Relaxed structures from a DFT study of CO adsorbed on AlN(0001), with OH on three in four of the top Al atoms and H2O on the rest

They can include metastable forms and reference structures, such as a clean host or a free molecule. Learned potentials proposed many of the starting structures, and made any amorphous part.

A slab (Al48CH24N48O13), relaxed in r2SCAN+rVV10 with the first 57 atoms held:
134
Lattice="10.7517 0 0 -5.3759 9.3113 0 0 0 28" pbc="T T F"
H 1.787 0.009 5.001
H -0.886 1.552 5
H 1.787 3.095 5.001
H 7.163 3.113 5
H 4.49 4.656 5.001
H 1.786 6.216 5.001
H 7.163 6.199 5.001
H -0.886 7.76 5.001
H 1.787 9.302 5.001
N 7.169 0.002 6.023
N 4.48 1.552 6.023
N 9.854 1.552 6.022
N 1.793 3.105 6.023
N 7.169 3.102 6.023
N -0.896 4.656 6.023
N 4.478 4.656 6.023
N -3.583 6.209 6.023
N 1.793 6.206 6.023
N -0.898 7.76 6.023
N 4.48 7.759 6.023
N -3.583 9.31 6.023
Al 3.62 0.064 6.588
Al 0.896 1.552 6.617
Al 6.199 1.552 6.587
Al 3.621 3.04 6.587
Al -1.756 3.167 6.588
Al 0.823 4.655 6.587
Al 6.272 4.655 6.618
Al -1.755 6.144 6.587
Al 3.62 6.271 6.587
Al 0.896 7.76 6.617
Al 6.199 7.759 6.587
Al 3.621 9.248 6.588
N 3.584 0 8.482
N 8.96 0 8.482
N 0.896 1.552 8.482
N 6.272 1.552 8.482
N -1.792 3.104 8.482
N 3.584 3.104 8.482
N 0.896 4.656 8.482
N 6.272 4.656 8.482
N -1.792 6.207 8.482
N 3.584 6.207 8.482
N -4.48 7.759 8.482
N 0.896 7.759 8.482
Al 1.792 0 9.071
Al 7.168 0 9.071
Al -0.896 1.552 9.071
Al 4.48 1.552 9.071
Al 1.792 3.104 9.071
Al 7.168 3.104 9.071
Al -0.896 4.656 9.071
Al 4.48 4.656 9.071
Al -3.584 6.207 9.071
Al 1.792 6.207 9.071
Al -0.896 7.759 9.071
Al 4.48 7.759 9.071
N 1.782 0.008 10.946
N 9.848 1.555 10.944
N -3.578 6.198 10.946
N 4.484 7.753 10.944
N 4.482 1.555 10.953
N 1.796 3.108 10.96
N 7.161 3.109 10.95
N -0.883 4.65 10.956
N 4.483 4.654 10.955
N 1.787 6.21 10.964
N -0.895 7.762 10.956
N 1.79 9.305 10.956
Al 3.575 0.01 11.544
Al 6.276 7.749 11.546
Al 0.881 1.565 11.557
Al 6.275 1.556 11.566
Al 3.59 3.104 11.587
Al 8.951 3.108 11.57
Al 0.901 4.654 11.602
Al 6.271 4.657 11.586
Al -1.786 6.194 11.559
Al 3.587 6.205 11.57
Al 0.894 7.758 11.575
Al 3.592 9.305 11.553
N 3.55 0.007 13.425
N 6.282 1.543 13.45
N 0.86 1.563 13.425
N 8.938 3.111 13.442
N -1.767 6.194 13.433
N 3.589 6.212 13.444
N -4.459 7.748 13.417
N 3.593 9.291 13.425
N 3.602 3.091 13.476
N 0.916 4.653 13.51
N 6.274 4.67 13.466
N 0.876 7.771 13.477
Al 1.754 0.01 13.959
Al 7.187 0.003 14.003
Al 9.817 1.555 14.047
Al -0.927 7.762 13.976
Al 4.489 1.525 14.071
Al 1.802 3.07 14.091
Al 7.155 3.11 14.091
Al -0.897 4.633 14.095
Al 4.481 4.668 14.085
Al -3.562 6.213 14.064
Al 1.812 6.223 14.082
Al 4.504 7.75 14.055
O 1.52 0.058 15.793
O 4.558 1.136 15.792
O 9.58 1.428 15.782
O 1.786 2.697 15.811
O 6.899 3.083 15.825
O -1.083 4.479 15.828
O 4.366 4.798 15.83
O -3.355 6.421 15.814
O 1.91 6.502 15.825
O -1.167 7.868 15.806
O 4.721 7.884 15.804
O 2.031 9.124 15.836
H -2.06 7.432 16.022
H 2.088 8.132 16.047
H -4.721 8.881 16.019
H 8.245 0.283 16.107
H 1.502 1.024 16.066
H -1.122 8.85 16.057
H -2.936 5.64 16.204
H 2.643 6.021 16.236
H 4.958 7.042 16.216
H 5.296 1.543 16.263
H -0.992 2.252 16.252
H 2.504 3.062 16.338
H 5.078 4.343 16.297
H 7.677 3.192 16.376
H -0.487 4.915 16.446
C 0.197 6.289 18.164
O 0.609 7.197 18.687

A slab (Al48CH24N48O13), relaxed in r2SCAN+rVV10 with the first 57 atoms held:
134
Lattice="10.7517 0 0 -5.3759 9.3113 0 0 0 28" pbc="T T F"
H 1.787 0.009 5.001
H -0.886 1.552 5
H 1.787 3.095 5.001
H 7.163 3.113 5
H 4.49 4.656 5.001
H 1.786 6.216 5.001
H 7.163 6.199 5.001
H -0.886 7.76 5.001
H 1.787 9.302 5.001
N 7.169 0.002 6.023
N 4.48 1.552 6.023
N 9.854 1.552 6.022
N 1.793 3.105 6.023
N 7.169 3.102 6.023
N -0.896 4.656 6.023
N 4.478 4.656 6.023
N -3.583 6.209 6.023
N 1.793 6.206 6.023
N -0.898 7.76 6.023
N 4.48 7.759 6.023
N -3.583 9.31 6.023
Al 3.62 0.064 6.588
Al 0.896 1.552 6.617
Al 6.199 1.552 6.587
Al 3.621 3.04 6.587
Al -1.756 3.167 6.588
Al 0.823 4.655 6.587
Al 6.272 4.655 6.618
Al -1.755 6.144 6.587
Al 3.62 6.271 6.587
Al 0.896 7.76 6.617
Al 6.199 7.759 6.587
Al 3.621 9.248 6.588
N 3.584 0 8.482
N 8.96 0 8.482
N 0.896 1.552 8.482
N 6.272 1.552 8.482
N -1.792 3.104 8.482
N 3.584 3.104 8.482
N 0.896 4.656 8.482
N 6.272 4.656 8.482
N -1.792 6.207 8.482
N 3.584 6.207 8.482
N -4.48 7.759 8.482
N 0.896 7.759 8.482
Al 1.792 0 9.071
Al 7.168 0 9.071
Al -0.896 1.552 9.071
Al 4.48 1.552 9.071
Al 1.792 3.104 9.071
Al 7.168 3.104 9.071
Al -0.896 4.656 9.071
Al 4.48 4.656 9.071
Al -3.584 6.207 9.071
Al 1.792 6.207 9.071
Al -0.896 7.759 9.071
Al 4.48 7.759 9.071
N 1.782 0.008 10.947
N 9.848 1.556 10.944
N 7.172 6.197 10.945
N 4.484 7.755 10.947
N 4.484 1.554 10.955
N 1.797 3.105 10.957
N 7.161 3.109 10.951
N -0.883 4.651 10.953
N 4.481 4.654 10.955
N 1.788 6.212 10.961
N -0.896 7.762 10.955
N 1.79 9.305 10.958
Al 3.576 0.01 11.547
Al 6.277 7.749 11.549
Al 0.881 1.565 11.557
Al 6.276 1.556 11.572
Al 3.59 3.103 11.587
Al 8.952 3.111 11.569
Al 0.904 4.654 11.593
Al 6.269 4.657 11.584
Al -1.787 6.194 11.557
Al 3.587 6.206 11.572
Al 0.893 7.758 11.574
Al 3.592 9.306 11.556
N 3.551 0.007 13.428
N 0.857 1.562 13.426
N 8.94 3.119 13.439
N -1.772 6.191 13.429
N 3.588 6.215 13.448
N -4.458 7.747 13.422
N 3.593 9.294 13.431
N 6.288 1.543 13.46
N 3.603 3.089 13.476
N 0.925 4.653 13.491
N 6.268 4.669 13.461
N 0.872 7.768 13.477
Al 1.755 0.011 13.962
Al -0.931 7.757 13.98
Al 1.81 9.308 14.005
Al 4.49 1.525 14.079
Al 9.813 1.562 14.051
Al 1.8 3.071 14.083
Al 7.159 3.12 14.088
Al -0.886 4.636 14.088
Al 4.478 4.667 14.086
Al -3.564 6.205 14.061
Al 1.808 6.218 14.076
Al 4.505 7.753 14.057
O 1.519 0.071 15.796
O 4.534 1.128 15.796
O 9.548 1.48 15.786
O 1.779 2.705 15.805
O 6.918 3.217 15.821
O -0.944 4.512 15.826
O 4.38 4.786 15.834
O -3.373 6.394 15.815
O 1.873 6.48 15.827
O -1.198 7.813 15.804
O 4.705 7.901 15.808
O 2.011 9.071 15.837
H -2.075 7.327 16.018
H 2.021 8.063 16.03
H -4.724 8.905 16.026
H 8.236 0.173 16.134
H 1.51 1.041 16.063
H -1.183 8.77 16.095
H -0.966 2.305 16.233
H -3.101 5.567 16.238
H 4.955 7.065 16.224
H 5.233 1.557 16.303
H 2.483 3.087 16.337
H 5.122 4.355 16.28
H -0.234 4.921 16.328
H 2.607 6.018 16.256
H 7.607 2.859 16.385
C 4.392 2.73 18.491
O 3.313 2.959 18.719

A slab (Al48CH24N48O13), relaxed in r2SCAN+rVV10 with the first 57 atoms held:
134
Lattice="10.7517 0 0 -5.3759 9.3113 0 0 0 28" pbc="T T F"
H 1.787 0.009 5.001
H -0.886 1.552 5
H 1.787 3.095 5.001
H 7.163 3.113 5
H 4.49 4.656 5.001
H 1.786 6.216 5.001
H 7.163 6.199 5.001
H -0.886 7.76 5.001
H 1.787 9.302 5.001
N 7.169 0.002 6.023
N 4.48 1.552 6.023
N 9.854 1.552 6.022
N 1.793 3.105 6.023
N 7.169 3.102 6.023
N -0.896 4.656 6.023
N 4.478 4.656 6.023
N -3.583 6.209 6.023
N 1.793 6.206 6.023
N -0.898 7.76 6.023
N 4.48 7.759 6.023
N -3.583 9.31 6.023
Al 3.62 0.064 6.588
Al 0.896 1.552 6.617
Al 6.199 1.552 6.587
Al 3.621 3.04 6.587
Al -1.756 3.167 6.588
Al 0.823 4.655 6.587
Al 6.272 4.655 6.618
Al -1.755 6.144 6.587
Al 3.62 6.271 6.587
Al 0.896 7.76 6.617
Al 6.199 7.759 6.587
Al 3.621 9.248 6.588
N 3.584 0 8.482
N 8.96 0 8.482
N 0.896 1.552 8.482
N 6.272 1.552 8.482
N -1.792 3.104 8.482
N 3.584 3.104 8.482
N 0.896 4.656 8.482
N 6.272 4.656 8.482
N -1.792 6.207 8.482
N 3.584 6.207 8.482
N -4.48 7.759 8.482
N 0.896 7.759 8.482
Al 1.792 0 9.071
Al 7.168 0 9.071
Al -0.896 1.552 9.071
Al 4.48 1.552 9.071
Al 1.792 3.104 9.071
Al 7.168 3.104 9.071
Al -0.896 4.656 9.071
Al 4.48 4.656 9.071
Al -3.584 6.207 9.071
Al 1.792 6.207 9.071
Al -0.896 7.759 9.071
Al 4.48 7.759 9.071
N 1.782 0.008 10.947
N 9.848 1.556 10.944
N 7.172 6.197 10.946
N 4.483 7.755 10.948
N 4.485 1.554 10.954
N 1.797 3.105 10.956
N 7.16 3.109 10.951
N -0.883 4.651 10.953
N 4.482 4.655 10.955
N 1.788 6.211 10.961
N -0.896 7.761 10.954
N 1.791 9.305 10.958
Al 3.577 0.01 11.545
Al 6.276 7.749 11.549
Al 0.881 1.565 11.557
Al 6.277 1.555 11.571
Al 3.59 3.103 11.586
Al 8.951 3.111 11.569
Al 0.904 4.652 11.592
Al 6.269 4.656 11.586
Al -1.787 6.194 11.557
Al 3.587 6.207 11.572
Al 0.893 7.757 11.572
Al 3.592 9.307 11.558
N 3.552 0.006 13.425
N 0.859 1.562 13.425
N 8.939 3.12 13.439
N -1.772 6.192 13.43
N 3.587 6.216 13.448
N -4.459 7.748 13.423
N 3.593 9.297 13.436
N 6.288 1.541 13.459
N 3.604 3.09 13.474
N 0.925 4.649 13.49
N 6.268 4.668 13.465
N 0.872 7.766 13.473
Al 1.757 0.012 13.958
Al -0.931 7.758 13.978
Al 1.809 9.306 14.007
Al 4.49 1.525 14.076
Al 9.815 1.565 14.053
Al 1.803 3.07 14.085
Al 7.158 3.117 14.09
Al -0.886 4.636 14.085
Al 4.478 4.668 14.086
Al -3.564 6.206 14.063
Al 1.806 6.215 14.071
Al 4.504 7.755 14.058
O 1.536 0.077 15.794
O 4.527 1.136 15.794
O 9.578 1.518 15.791
O 1.8 2.701 15.808
O 6.927 3.189 15.827
O -0.937 4.512 15.825
O 4.364 4.798 15.831
O -3.374 6.397 15.816
O 1.856 6.473 15.825
O -1.191 7.823 15.803
O 4.703 7.9 15.81
O 1.967 9.037 15.834
H -2.066 7.342 16.023
H 1.967 8.018 16.02
H -4.7 8.914 16.032
H 1.529 1.05 16.059
H -1.175 8.783 16.09
H 8.164 0.12 16.203
H -0.937 2.364 16.201
H -3.099 5.574 16.244
H 4.955 7.062 16.221
H 5.233 1.561 16.295
H 2.541 3.044 16.319
H 5.08 4.356 16.305
H -0.229 4.93 16.324
H 2.59 6.012 16.258
H 7.643 2.837 16.364
C 9.473 0.069 18.357
O 10.553 0.146 18.671

A slab (Al48CH24N48O13), relaxed in r2SCAN+rVV10 with the first 57 atoms held:
134
Lattice="10.7517 0 0 -5.3759 9.3113 0 0 0 28" pbc="T T F"
H 1.787 0.009 5.001
H -0.886 1.552 5
H 1.787 3.095 5.001
H 7.163 3.113 5
H 4.49 4.656 5.001
H 1.786 6.216 5.001
H 7.163 6.199 5.001
H -0.886 7.76 5.001
H 1.787 9.302 5.001
N 7.169 0.002 6.023
N 4.48 1.552 6.023
N 9.854 1.552 6.022
N 1.793 3.105 6.023
N 7.169 3.102 6.023
N -0.896 4.656 6.023
N 4.478 4.656 6.023
N -3.583 6.209 6.023
N 1.793 6.206 6.023
N -0.898 7.76 6.023
N 4.48 7.759 6.023
N -3.583 9.31 6.023
Al 3.62 0.064 6.588
Al 0.896 1.552 6.617
Al 6.199 1.552 6.587
Al 3.621 3.04 6.587
Al -1.756 3.167 6.588
Al 0.823 4.655 6.587
Al 6.272 4.655 6.618
Al -1.755 6.144 6.587
Al 3.62 6.271 6.587
Al 0.896 7.76 6.617
Al 6.199 7.759 6.587
Al 3.621 9.248 6.588
N 3.584 0 8.482
N 8.96 0 8.482
N 0.896 1.552 8.482
N 6.272 1.552 8.482
N -1.792 3.104 8.482
N 3.584 3.104 8.482
N 0.896 4.656 8.482
N 6.272 4.656 8.482
N -1.792 6.207 8.482
N 3.584 6.207 8.482
N -4.48 7.759 8.482
N 0.896 7.759 8.482
Al 1.792 0 9.071
Al 7.168 0 9.071
Al -0.896 1.552 9.071
Al 4.48 1.552 9.071
Al 1.792 3.104 9.071
Al 7.168 3.104 9.071
Al -0.896 4.656 9.071
Al 4.48 4.656 9.071
Al -3.584 6.207 9.071
Al 1.792 6.207 9.071
Al -0.896 7.759 9.071
Al 4.48 7.759 9.071
N 1.782 0.008 10.948
N 9.848 1.556 10.946
N 7.17 6.197 10.944
N 4.483 7.754 10.946
N 4.485 1.554 10.955
N 1.797 3.103 10.957
N 7.163 3.109 10.953
N -0.883 4.65 10.954
N 4.482 4.654 10.955
N 1.788 6.211 10.961
N -0.896 7.763 10.953
N 1.789 9.305 10.957
Al 3.577 0.01 11.546
Al 6.276 7.748 11.546
Al 0.88 1.564 11.56
Al 6.277 1.556 11.572
Al 3.59 3.103 11.587
Al 8.954 3.111 11.576
Al 0.905 4.652 11.592
Al 6.269 4.656 11.585
Al -1.788 6.195 11.552
Al 3.586 6.206 11.572
Al 0.893 7.757 11.573
Al 3.592 9.306 11.555
N 3.552 0.007 13.427
N 0.856 1.56 13.432
N -1.775 6.196 13.42
N 3.587 6.213 13.448
N -4.46 7.746 13.418
N 3.592 9.293 13.428
N 6.289 1.543 13.461
N 3.603 3.088 13.476
N 8.946 3.119 13.453
N 0.927 4.649 13.489
N 6.269 4.667 13.465
N 0.872 7.766 13.475
Al 1.755 0.007 13.959
Al -0.932 7.757 13.978
Al 1.809 9.305 14.003
Al 4.491 1.525 14.078
Al 9.814 1.558 14.059
Al 1.802 3.069 14.086
Al 7.16 3.12 14.094
Al -0.884 4.647 14.085
Al 4.478 4.666 14.086
Al -3.564 6.207 14.059
Al 1.807 6.215 14.076
Al 4.504 7.752 14.055
O 1.515 0.038 15.793
O 4.534 1.136 15.797
O 9.524 1.399 15.782
O 1.799 2.692 15.81
O 6.952 3.199 15.832
O -0.92 4.622 15.827
O 4.372 4.787 15.833
O -3.368 6.398 15.813
O 1.856 6.468 15.827
O -1.197 7.816 15.802
O 4.717 7.873 15.807
O 2.019 9.077 15.833
H -2.079 7.333 16.012
H 2.028 8.078 16.038
H -4.727 8.854 16.016
H 8.257 0.189 16.106
H 1.507 0.998 16.075
H -1.182 8.774 16.092
H -3.066 5.578 16.23
H 4.939 7.024 16.212
H 5.243 1.558 16.295
H 2.537 3.041 16.32
H 5.098 4.356 16.302
H -0.227 5.126 16.266
H 2.577 5.994 16.265
H -0.9 2.066 16.398
H 7.686 2.873 16.36
C -0.073 3.155 18.171
O 0.538 3.979 18.637
